Computed values

1. Si:V (Fd-3m, 3.12 at.% substitutional, N_V = 1.5×10²¹ cm⁻³), neutral dopants in a periodic supercell, undoped r2SCAN lattice parameters, without SOC: TASK on r²SCAN geometries (remark: not checked against measurements; its carriers are neither clearly free nor bound; the valence band edge is ill-defined) mean energy of the minority-spin V d level in the conduction band (above the valence band edge) 3.01 eV, bottom of the minority-spin V d level in the conduction band (above the valence band edge) 2.19 eV, top of the minority-spin V d level in the conduction band (above the valence band edge) 4.18 eV, filling of the minority-spin V d level in the conduction band 0.0 %, share on V of the minority-spin V d level in the conduction band 36 %